First-principles data

formula	symmetry	method	remark	maximum zone-center phonon frequency (no LO-TO splitting) [cm-1]
W2GeSiO8	Cmm2	PET-OMat-S (machine-learned potential)	without LO-TO splitting	827